First-principles data

Task: estimate the Meep, on r2SCAN with the gap of HSE06 result for Ge4SiO4TeSe5 in C2221.
Answer: ER of the wire-grid polarizer (WGP) at 193 nm 51.3 dB and transmittance of the wire-grid polariser at a wavelength of 193 nm 27 %

Q: What does r2SCAN give for CsTaF6 (cesium tantalum fluoride) in R-3?
A: The bulk modulus B is 14 GPa.

Q: What does G0W0 from r2SCAN, with spin-orbit coupling where it matters, averaged at 300 K, over all directions give for BeAl2S4 (beryllium aluminum sulfide) in Fd-3m?
A: The direction-averaged hole mass from G0W0 is 0.66 m0.

Task: estimate the r2SCAN result for the (102) surface of Ca2La2Ag2Se3S3 in Pmn21.
Answer: E_surf 0.67 J m⁻²